{"formula": "amorphous Ga2O3", "case": "Ga atom (bonded to 5 O; 3.82 Å from the defect) at interstitial H (charge -1; as a hydroxyl; nearest metals Ga at 2.4 Å, Ga at 2.4 Å, Ga at 2.9 Å, Ga at 3.3 Å and Ga at 3.4 Å)", "xc": "HSE06 on r2SCAN geometries", "remark": "such values missed their lab check; a learned potential made the glass; metals trap two of the electrons; includes a lasting rearrangement of the glass", "⁷¹Ga C_Q [MHz]": -25.4}
{"formula": "amorphous In-Ga oxide (In:Ga = 1:5)", "case": "Ga atom (bonded to 5 O; 2.97 Å from the defect) at interstitial H (charge +1; as a hydroxyl; nearest metals Ga at 2.3 Å, Ga at 2.5 Å, Ga at 2.6 Å, Ga at 3.0 Å and Ga at 3.2 Å)", "xc": "LAK on r2SCAN geometries", "remark": "such values missed their lab check; a learned potential made the glass", "⁷¹Ga C_Q [MHz]": -5.7}
{"formula": "a-In–Ga–Zn–O with cation ratio In:Ga:Zn = 1:4:1", "case": "Ga atom (bonded to 4 O; to 5 O without the defect; 3.10 Å from the defect) at interstitial H (charge -1; as a hydroxyl; nearest metals Ga at 2.4 Å, Ga at 2.7 Å, In at 2.8 Å, In at 3.0 Å and Ga at 3.1 Å)", "xc": "r2SCAN", "remark": "such values missed their lab check; a learned potential made the glass; metals trap two of the electrons, and in HSE06 such forms are almost never as stable as charge +1", "⁷¹Ga C_Q [MHz]": 15.2, "η (EFG)": 0.66}
{"formula": "amorphous gallium zinc oxide with an atomic Ga:Zn ratio of 2:1", "case": "Ga atom (bonded to 4 O; 3.12 Å from the defect) at an O vacancy holding one H (charge +1; as H on metal; the missing O was bonded to 2 Ga and 1 Zn; nearest metals Zn at 1.7 Å, Ga at 1.8 Å, Ga at 3.1 Å, Ga at 3.3 Å and Ga at 3.3 Å)", "xc": "HSE06 on r2SCAN geometries", "remark": "such values missed their lab check; a learned potential made the glass", "⁷¹Ga C_Q [MHz]": 15.2}
{"formula": "amorphous gallium zinc oxide with an atomic Ga:Zn ratio of 5:1", "case": "Ga atom (bonded to 4 O at 1.81 to 1.86 Å) (the higher in coupling of 2 such), undefected host, quenched structure no. 4", "xc": "r2SCAN", "remark": "such values missed their lab check; a learned potential made the glass", "⁷¹Ga C_Q [MHz]": -19.2, "η (EFG)": 0.72}